Crystal; Symmetry; Functional; Result
monoclinic Sc4Mg3Co2; P2/m; DFT (r2SCAN); "electrons per atom (filled shells, Sc 3d) 2.0; band centre from the Fermi level (filled shells, Sc 3d) -1.40 eV; electrons per atom (filled shells, Co 3d) 7.9; band centre from the Fermi level (filled shells, Co 3d) -2.05 eV"
LaNp2O6; P-1; r2SCAN+U; "electrons per atom (filled shells, Np 5f) 3.6; band centre from the valence band top (filled shells, Np 5f) -1.50 eV; electrons per atom (filled shells, O 2p) 4.6; band centre from the valence band top (filled shells, O 2p) -3.13 eV"
orthorhombic Ba3Zn4Ge4; Immm; DFT (r2SCAN); "electrons per atom (filled shells, Ba 5p) 6.0; band centre from the Fermi level (filled shells, Ba 5p) -13.68 eV; electrons per atom (filled shells, Zn 3d) 10; band centre from the Fermi level (filled shells, Zn 3d) -7.56 eV; electrons per atom (filled shells, Ge 4s) 1.7; band centre from the Fermi level (filled shells, Ge 4s) -8.40 eV"
SnTeSe4; C2/m; r2SCAN+rVV10; "electrons per atom (filled shells, Se 4p) 4.4; band centre from the valence band top (filled shells, Se 4p) -2.66 eV"
monoclinic NaCe2(PO4)3; Cc; DFT (r2SCAN); "electrons per atom (filled shells, Ce 5d) 1.3; band centre from the valence band top (filled shells, Ce 5d) -3.71 eV; electrons per atom (filled shells, Ce 4f) 0.8; band centre from the valence band top (filled shells, Ce 4f) -1.62 eV; electrons per atom (filled shells, P 3p) 1.0; band centre from the valence band top (filled shells, P 3p) -4.88 eV"
K2AgIrBr6; R-3; r2SCAN+rVV10; "electrons per atom (filled shells, Br 4p) 5.5; band centre from the valence band top (filled shells, Br 4p) -2.63 eV"
triclinic C20H12N4S4; P-1; r2SCAN+rVV10; "electrons per atom (filled shells, C 2p) 2.7; band centre from the valence band top (filled shells, C 2p) -5.42 eV; electrons per atom (filled shells, H 1s) 0.7; band centre from the valence band top (filled shells, H 1s) -6.41 eV; electrons per atom (filled shells, N 2p) 3.6; band centre from the valence band top (filled shells, N 2p) -4.15 eV"
CsPu2F7; Cmmm; r2SCAN+U; "electrons per atom (filled shells, F 2p) 5.5; band centre from the valence band top (filled shells, F 2p) -5.19 eV"
monoclinic Mg3RhIn; C2/m; DFT (r2SCAN); "electrons per atom (filled shells, Rh 4d) 8.9; band centre from the Fermi level (filled shells, Rh 4d) -2.02 eV; electrons per atom (filled shells, In 5s) 1.4; band centre from the Fermi level (filled shells, In 5s) -5.84 eV; electrons per atom (filled shells, In 5p) 3.1; band centre from the Fermi level (filled shells, In 5p) -2.49 eV"
orthorhombic YCu; Cmcm; DFT (r2SCAN); "electrons per atom (filled shells, Y 4d) 2.2; band centre from the Fermi level (filled shells, Y 4d) -1.88 eV; electrons per atom (filled shells, Cu 3d) 9.7; band centre from the Fermi level (filled shells, Cu 3d) -3.41 eV"
tetragonal CePa4O10; I4/mmm; DFT (r2SCAN); "electrons per atom (filled shells, Pa 5f) 1.7; band centre from the Fermi level (filled shells, Pa 5f) -3.40 eV; electrons per atom (filled shells, O 2p) 4.6; band centre from the Fermi level (filled shells, O 2p) -5.90 eV"
rhombohedral BaSrBiAt; R3m; r2SCAN+rVV10; "electrons per atom (filled shells, Ba 5p) 6.0; band centre from the valence band top (filled shells, Ba 5p) -13.49 eV; electrons per atom (filled shells, Bi 6s) 1.8; band centre from the valence band top (filled shells, Bi 6s) -9.17 eV; electrons per atom (filled shells, Bi 6p) 5.0; band centre from the valence band top (filled shells, Bi 6p) -0.59 eV"
monoclinic Ti4Cr2In5; P2/m; DFT (r2SCAN); "electrons per atom (filled shells, In 5p) 2.3; band centre from the Fermi level (filled shells, In 5p) -3.06 eV"
YNiPt; P-62m; DFT (r2SCAN); "electrons per atom (filled shells, Y 4d) 2.1; band centre from the Fermi level (filled shells, Y 4d) -2.77 eV; electrons per atom (filled shells, Ni 3d) 8.9; band centre from the Fermi level (filled shells, Ni 3d) -1.64 eV; electrons per atom (filled shells, Pt 5d) 9.0; band centre from the Fermi level (filled shells, Pt 5d) -3.51 eV"
Fe2MnAl; P4mm; DFT (r2SCAN); "electrons per atom (filled shells, Fe 3d) 6.8; band centre from the Fermi level (filled shells, Fe 3d) -2.43 eV; electrons per atom (filled shells, Mn 3d) 5.8; band centre from the Fermi level (filled shells, Mn 3d) -2.46 eV; electrons per atom (filled shells, Al 3p) 2.6; band centre from the Fermi level (filled shells, Al 3p) -3.78 eV"
hexagonal ordered Rb0.5K0.5S; P-62m; r2SCAN+rVV10; "electrons per atom (filled shells, Rb 4p) 6.0; band centre from the valence band top (filled shells, Rb 4p) -10.76 eV; electrons per atom (filled shells, K 3p) 6.0; band centre from the valence band top (filled shells, K 3p) -13.47 eV; electrons per atom (filled shells, S 3p) 4.8; band centre from the valence band top (filled shells, S 3p) -2.03 eV"
trigonal LaSc(AsO4)2; P-3m1; DFT (r2SCAN); "electrons per atom (filled shells, As 4s) 0.5; band centre from the valence band top (filled shells, As 4s) -7.96 eV; electrons per atom (filled shells, As 4p) 1.1; band centre from the valence band top (filled shells, As 4p) -4.40 eV; electrons per atom (filled shells, O 2p) 4.9; band centre from the valence band top (filled shells, O 2p) -2.05 eV"
monoclinic Li3Y2AcS6; C2/m; DFT (r2SCAN); "electrons per atom (filled shells, Y 4d) 1.7; electrons per atom (filled shells, Ac 6d) 1.8; electrons per atom (filled shells, Ac 5f) 0.5; band centre from the valence band top (filled shells, Ac 5f) -2.51 eV; electrons per atom (filled shells, S 3p) 4.9; band centre from the valence band top (filled shells, S 3p) -1.60 eV"
orthorhombic Sc2Rh5Te; Pbam; DFT (r2SCAN); "electrons per atom (filled shells, Te 5p) 3.9; band centre from the Fermi level (filled shells, Te 5p) -5.75 eV"
Ru2HfSb; P4/mmm; DFT (r2SCAN); "electrons per atom (filled shells, Sb 5p) 3.2; band centre from the Fermi level (filled shells, Sb 5p) -5.43 eV"
ZrGeAs; P4/nmm; DFT (r2SCAN); "electrons per atom (filled shells, Zr 4d) 3.1; electrons per atom (filled shells, Ge 4s) 1.3; band centre from the Fermi level (filled shells, Ge 4s) -8.57 eV; electrons per atom (filled shells, Ge 4p) 2.8; electrons per atom (filled shells, As 4s) 1.6; band centre from the Fermi level (filled shells, As 4s) -10.53 eV"
hexagonal V6Zn2C; P-62m; DFT (r2SCAN); "electrons per atom (filled shells, V 3d) 4.0; band centre from the Fermi level (filled shells, V 3d) -1.55 eV; electrons per atom (filled shells, Zn 3d) 9.9; band centre from the Fermi level (filled shells, Zn 3d) -7.14 eV; electrons per atom (filled shells, C 2p) 3.5; band centre from the Fermi level (filled shells, C 2p) -4.50 eV"
Ba4BiSbO; Cmcm; r2SCAN+rVV10; "electrons per atom (filled shells, Sb 5s) 1.8; band centre from the valence band top (filled shells, Sb 5s) -7.88 eV; electrons per atom (filled shells, Sb 5p) 4.9; band centre from the valence band top (filled shells, Sb 5p) -1.08 eV; electrons per atom (filled shells, O 2p) 5.3; band centre from the valence band top (filled shells, O 2p) -2.81 eV"
tetragonal SrSnSe2F; P4/nmm; DFT (r2SCAN); "electrons per atom (filled shells, F 2p) 5.8; band centre from the Fermi level (filled shells, F 2p) -5.00 eV"
orthorhombic Sr3YbMn2O8; Amm2; r2SCAN+U; "electrons per atom (filled shells, Yb 5d) 1.0; band centre from the Fermi level (filled shells, Yb 5d) -3.47 eV; electrons per atom (filled shells, Yb 4f) 13.5; band centre from the Fermi level (filled shells, Yb 4f) -1.47 eV; electrons per atom (filled shells, Mn 3d) 4.8; band centre from the Fermi level (filled shells, Mn 3d) -4.64 eV"
orthorhombic BaMg2Zn3; Cmcm; DFT (r2SCAN); "electrons per atom (filled shells, Ba 5p) 6.0; band centre from the Fermi level (filled shells, Ba 5p) -14.00 eV; electrons per atom (filled shells, Zn 3d) 10; band centre from the Fermi level (filled shells, Zn 3d) -7.35 eV"
Pd6CuAs; I4/mmm; DFT (r2SCAN); "electrons per atom (filled shells, As 4p) 3.3; band centre from the Fermi level (filled shells, As 4p) -5.32 eV"
tetragonal MnZn2Al; P4/mmm; DFT (r2SCAN); "electrons per atom (filled shells, Mn 3d) 5.9; band centre from the Fermi level (filled shells, Mn 3d) -2.63 eV; electrons per atom (filled shells, Zn 3d) 9.9; band centre from the Fermi level (filled shells, Zn 3d) -7.83 eV; electrons per atom (filled shells, Al 3p) 3.2; band centre from the Fermi level (filled shells, Al 3p) -3.91 eV"
orthorhombic Hf3Mo2Zn; Cmmm; DFT (r2SCAN); "electrons per atom (filled shells, Hf 5d) 3.1; band centre from the Fermi level (filled shells, Hf 5d) -1.76 eV; electrons per atom (filled shells, Mo 4d) 5.5; band centre from the Fermi level (filled shells, Mo 4d) -1.49 eV; electrons per atom (filled shells, Zn 3d) 9.9; band centre from the Fermi level (filled shells, Zn 3d) -7.16 eV"
BiScO3; C2/c; DFT (r2SCAN); "electrons per atom (filled shells, Bi 6s) 1.7; band centre from the valence band top (filled shells, Bi 6s) -7.95 eV; electrons per atom (filled shells, Bi 6p) 1.4; band centre from the valence band top (filled shells, Bi 6p) -3.20 eV; electrons per atom (filled shells, Sc 3d) 1.2; band centre from the valence band top (filled shells, Sc 3d) -2.65 eV"
BaAg(SO4)2; C2/m; DFT (r2SCAN); "electrons per atom (filled shells, O 2p) 4.9; band centre from the valence band top (filled shells, O 2p) -3.22 eV"
trigonal AcScTeO6; P312; DFT (r2SCAN); "electrons per atom (filled shells, Sc 3d) 1.1; band centre from the valence band top (filled shells, Sc 3d) -2.13 eV; electrons per atom (filled shells, Ac 6d) 1.0; band centre from the valence band top (filled shells, Ac 6d) -2.34 eV; electrons per atom (filled shells, Ac 5f) 0.4; band centre from the valence band top (filled shells, Ac 5f) -1.70 eV"